Simulation summary

According to GGA-PBEsol, tetragonal intermetallic ScHfCoZn (P4mm) has a density of states N(E) averaged over approximately E_F ± 0.2 eV of 0.811 states/eV per atom, a Fermi-surface average of v_F of 3.076 10⁵ m/s, a spin polarization ratio near the Fermi energy of -9.08 % and a largest atomic spin magnetic moment of 0.320 μB.
At the MS-PBEl level, Y4As3Bi (Cmmm) (on the lattice of Y4Sb3Bi) shows a density of states N(E) averaged over approximately E_F ± 0.2 eV of 0.092 states/eV per atom.